{"formula": "HF-induced Si–Si bond scission in the silicon model cluster SiF₃–Si(OH)₃ in the aqueous phase", "case": "3 further explicit waters, etchant at 1 mol/L, associative path", "xc": "B3LYP-D4/C-PCM", "remark": "this method missed its lab check", "free-energy increase ΔG at 25 °C between the two states identified by ωB97M-V as setting the barrier [kJ/mol]": 100.1}
{"formula": "gas-phase oxidative-addition pathway from Rh(CH₂CHCH₂)(CO) + GeH₄ to RhH(CH₂CHCH₂)(GeH₃)(CO)", "xc": "ωB97M-V//ωB97X-D3(BJ)", "remark": "this method missed its lab check on transition metals' reaction enthalpies; the bond is only partly broken in the product", "298 K reaction enthalpy [kJ/mol]": -122.0, "Gibbs free energy of reaction at 100 °C and 1 bar [kJ/mol]": -67.3, "Gibbs free energy of reaction at 200 °C and 1 bar [kJ/mol]": -52.3, "Gibbs free energy of reaction at 300 °C and 1 bar [kJ/mol]": -37.4, "Gibbs free energy of reaction at 400 °C and 1 bar [kJ/mol]": -22.6}
{"formula": "alpha-aluminum(III) oxide", "sg": "#167", "case": "Ca_Al–Zr_Al center, in its lowest form at each charge", "xc": "r2SCAN meta-GGA", "remark": "not checked against measurements", "trap level E_t − E_v (0/+1) [eV]": 0.11, "shift per unit pressure of the (+1/0) defect level measured from the valence band edge, E_T − E_V [meV/GPa]": -4, "rate of change with pressure of E_C − E_T for the (+1/0) level [meV/GPa]": 54}
{"formula": "low-density a-InGaZnO₄ (5.53 g/cm³) with interstitial O", "case": "at a site where it rests at charge 0 as a peroxide ion, with O bonded to Zn at 2.00 Å, In at 2.16 Å, and O bonded to Zn at 2.06 Å, Zn at 2.11 Å, In at 2.28 Å", "xc": "HSE06 hybrid DFT", "remark": "a learned potential made the glass; not checked against measurements, and a related check on crystals missed; a single hole may be bound too weakly; one site in one model; includes a lasting rearrangement of the glass", "trap depth E_c − E_t (-2/-1) [eV]": 1.34, "trap level E_t − E_v (-2/-1) [eV]": 1.23}